Computed values

We ran r²SCAN+rVV10 shifted to the HSE06 gap on FrTlO (C2/m, No. 12) and found that its refractive index at 589 nm (nearly perpendicular to the ab plane) is 2.42, its refractive index at 589 nm (along b) is 2.47 and its refractive index at 589 nm (at 8° from a) is 2.48.
We ran r²SCAN+U shifted to the HSE06 gap on Mg3Cr2O8 (C2221) and found that its refractive index at 589 nm (along a) is 3.24, its refractive index at 589 nm (along b) is 3.27 and its refractive index at 589 nm (along c) is 3.97.
When C40H28CuN2O6 (P-1) is calculated with r²SCAN+rVV10 shifted to the HSE06 gap, the refractive index at 589 nm (at 38° from a) is 1.65, the refractive index at 589 nm (at 36° from c) is 2.06 and the refractive index at 589 nm (at 18° from b) is 2.54.
When BaAg$_2$MnV$_2$O$_8$ (P$\bar{3}$, No. 147) is calculated with r²SCAN+U shifted to the HSE06 gap, the refractive index at 589 nm (across c) is 2.23 and the refractive index at 589 nm (along c) is 2.24.
When K2NiF4-type barium orthostannate is calculated with r²SCAN shifted to the HSE06 gap, the refractive index at 589 nm (across c) is 1.97 and the refractive index at 589 nm (along c) is 2.01.
When ordered Mg$_{0.25}$Hg$_{0.5}$Cd$_{0.25}$S (I$\bar{4}$2m, No. 121) is calculated with r²SCAN+rVV10 shifted to the HSE06 gap, the refractive index at 589 nm (across c) is 2.69 and the refractive index at 589 nm (along c) is 2.70.
We ran r²SCAN shifted to the HSE06 gap on KBeCrS$_3$ (Cmcm, No. 63) and found that its refractive index at 589 nm (along a) is 2.72, its refractive index at 589 nm (along b) is 2.35 and its refractive index at 589 nm (along c) is 2.85.
We ran r²SCAN shifted to the HSE06 gap on Li2ZnPdF8 (Cmmm) and found that its refractive index at 589 nm (along a) is 1.72, its refractive index at 589 nm (along b) is 1.66 and its refractive index at 589 nm (along c) is 1.74.
We ran r²SCAN+rVV10 shifted to the HSE06 gap on C13H14N2O6 (P1) and found that its refractive index at 589 nm (at 58° from a) is 1.58, its refractive index at 589 nm (at 36° from b) is 1.88 and its refractive index at 589 nm (at 32° from a) is 2.85.
We ran r²SCAN+rVV10 shifted to the HSE06 gap on Cd(OH)Br (cadmium hydroxybromide) (P6$_3$mc, No. 186) and found that its refractive index at 589 nm (across c) is 2.00 and its refractive index at 589 nm (along c) is 1.99.
We ran r²SCAN shifted to the HSE06 gap+SOC on LiBiGe2O6 (C2/c) and found that its refractive index at 589 nm (at 10° from a) is 1.97, its refractive index at 589 nm (along b) is 2.00 and its refractive index at 589 nm (nearly perpendicular to the ab plane) is 2.02.
Experimentally, TlMnCl3 (G0, cubic perovskite, Pm-3m) has a refractive index of 1.9459 (at 577 nm, 337 K). When TlMnCl$_3$ (thallium manganese chloride) (Pnma, No. 62) is calculated with r²SCAN+U shifted to the HSE06 gap, the refractive index at 589 nm (along a) is 1.99, the refractive index at 589 nm (along b) is 2.00 and the refractive index at 589 nm (along c) is 2.00.
We ran r²SCAN+rVV10 shifted to the HSE06 gap on Am$_2$AtBr$_3$ (P6$_3$mc, No. 186) and found that its refractive index at 589 nm (across c) is 2.94 and its refractive index at 589 nm (along c) is 2.19.
Measurements on Mg2GeO4 (Pnma) find a refractive index of 1.698 (olivine, at 589 nm, least principal value) and a refractive index of 1.717 (olivine, at 589 nm, middle principal value). When olivine magnesium orthogermanate is calculated with r²SCAN shifted to the HSE06 gap, the refractive index at 589 nm (along a) is 1.70, the refractive index at 589 nm (along b) is 1.71 and the refractive index at 589 nm (along c) is 1.77.
When Dy$_6$TeO$_{12}$ (R$\bar{3}$, No. 148) is calculated with r²SCAN shifted to the HSE06 gap, the refractive index at 589 nm (across c) is 1.96 and the refractive index at 589 nm (along c) is 1.94.
We ran r²SCAN shifted to the HSE06 gap on K$_2$CdPdO$_4$ (P2/m, No. 10) and found that its refractive index at 589 nm (at 30° from c) is 2.16, its refractive index at 589 nm (at 12° from a) is 2.51 and its refractive index at 589 nm (along b) is 2.58.
We ran r²SCAN+U shifted to the HSE06 gap on Ra$_2$CoB$_6$O$_{12}$ (R$\bar{3}$, No. 148) and found that its refractive index at 589 nm (across c) is 1.74 and its refractive index at 589 nm (along c) is 1.66.
Experiment gives PbO (litharge, P4/nmm) a refractive index of 2.535 (at 671 nm, along c, lithium line). Experiment gives PbO (tetragonal (litharge)) a refractive index of 2.665 (single crystal, at 670.8 nm, in the basal plane, 298 K). When PbO (lead(II) oxide) (Aem2, No. 39) is calculated with r²SCAN+rVV10 shifted to the HSE06 gap, the refractive index at 589 nm (along a) is 2.63, the refractive index at 589 nm (along b) is 2.87 and the refractive index at 589 nm (along c) is 2.79.
When RbAcSnS$_4$ (P2$_1$/m, No. 11) is calculated with r²SCAN+rVV10 shifted to the HSE06 gap, the refractive index at 589 nm (at 31° from c) is 2.20, the refractive index at 589 nm (along b) is 2.24 and the refractive index at 589 nm (at 14° from a) is 2.29.
We ran r²SCAN shifted to the HSE06 gap on KNd(SO$_4$)$_2$ (P2$_1$/c, No. 14) and found that its refractive index at 589 nm (along b) is 1.64, its refractive index at 589 nm (at 30° from a) is 1.65 and its refractive index at 589 nm (at 33° from c) is 1.69.
We ran r²SCAN shifted to the HSE06 gap on Na$_2$TiSe$_3$ (C2/m, No. 12) and found that its refractive index at 589 nm (at 9° from a) is 4.20, its refractive index at 589 nm (nearly perpendicular to the ab plane) is 3.53 and its refractive index at 589 nm (along b) is 4.23.
We ran r²SCAN+rVV10 shifted to the HSE06 gap on Rb$_2$PmPuTe$_4$ (P2/m, No. 10) and found that its refractive index at 589 nm (perpendicular to the ab plane) is 2.43, its refractive index at 589 nm (along b) is 2.76 and its refractive index at 589 nm (along a) is 2.80.
We ran r²SCAN+rVV10 shifted to the HSE06 gap on KSr$_3$Br$_7$ (C2/m, No. 12) and found that its refractive index at 589 nm (nearly perpendicular to the ab plane) is 1.77, its refractive index at 589 nm (at 8° from a) is 1.77 and its refractive index at 589 nm (along b) is 1.79.
When barium copper uranium selenide (Ba2Cu2USe5) (C2/m) is calculated with r²SCAN+rVV10 shifted to the HSE06 gap, the refractive index at 589 nm (nearly perpendicular to the bc plane) is 2.84, the refractive index at 589 nm (along b) is 3.11 and the refractive index at 589 nm (at 4° from c) is 3.23.